With LAK, we obtain for orthorhombic perovskite BaPbO3 a calculated band gap of 0.36 eV.